compound & symmetry & case & functional & remark & result & lab value \\
\hline
HfZrMoIr & F-43m & - & BEEF-vdW & - & E_f -0.57 eV atom⁻¹ & - \\
Ca2Rh3As & R-3m & +0.5% biaxial strain in the (0001) plane & r2SCAN & - & calculated band gap Eg 0.00 eV & - \\
LaPt2Ge2 & I4/mmm & on the lattice of LaFe2Ge2 & HSE12 & without LO-TO splitting & ω_max(Γ) 311 cm^-1 & - \\
Cd₂Sn₂SeTe₃ & Pm, No. 6 & - & PBEsol & - & incompressibility 35 GPa & - \\
ZnCdMg₂Se₄ & Cm, No. 8 & biaxial ε∥ = +0.8%, (001) plane & PBEsol & - & minimum optical phonon frequency ω_min at the Γ point (imaginary modes negative) 42.93 cm^-1; orientationally averaged electronic relative permittivity εr,∞ 5.948; static refractive index n(0) averaged over directions 2.439 & - \\
diphosphorus trisulfide & P2₁/c, No. 14 & - & PET-OMAD-S+D3(BJ) (machine-learned potential) & doubtful: it relaxed to a cell whose proportions differ from the given one's by over 8% & E_f -0.27 eV atom⁻¹ & P2S3 (phase not stated): formation enthalpy = -19.2 kcal/mol, or -0.167 eV/atom (relative to white phosphorus) \\
AlGaIn₃Sb₅ & R3m, No. 160 & - & r2SCAN & - & minimum optical phonon frequency ω_min at the Γ point (imaginary modes negative) 28.47 cm^-1 & - \\
Sc3Ru3BP2 & P-62m & - & PBEsol & - & mean density of states in a window of roughly ±0.2 eV centred on EF 0.221 states/eV per atom; Voigt–Reuss–Hill shear modulus 117.7 GPa; Young's modulus (Voigt–Reuss–Hill average) 293.2 GPa; C11 371.8 GPa; C12 121.3 GPa; C13 128.8 GPa & - \\
RuW & Pm-3m, No. 221 & - & MACE-MPA-0 (machine-learned potential) & - & mean atomic volume 15.0 A^3/atom & - \\
InAlGa₂As₃Sb & Cm, No. 8 & +2% biaxial (100) strain at constant perpendicular cell length & HSE06 & - & calculated smallest valence-to-conduction band gap at the same k-point 0.666 eV & - \\
GeSnS₂Se₂ & Cm, No. 8 & - & HSE06+D3(BJ) & - & calculated band gap Eg 1.12 eV & - \\
Ba₄PI₂Br₃ & Cm, No. 8 & - & PBEsol & - & effective mass of electrons 0.53 m_e & - \\
ZrNbWN3 & P-3m1 & - & MS-PBEl & - & E_f -0.78 eV atom⁻¹ & - \\
AlZnBO₄ & I-4, No. 82 & biaxial ε∥ = +1.6%, (001) plane & r2SCAN & - & minimum optical phonon frequency ω_min at the Γ point (imaginary modes negative) 178.7 cm^-1; orientationally averaged electronic relative permittivity εr,∞ 2.986; static refractive index n(0) averaged over directions 1.728; refractive index difference ne − no -0.014 & - \\
GaZn₂Mo & P4/mmm, No. 123 & - & PBEsol & without LO-TO splitting & ω_max(Γ) 249 cm^-1 & - \\
CuGaSTe & P-3m1 & - & rVV10 & - & mean atomic volume 24.2 A^3/atom & - \\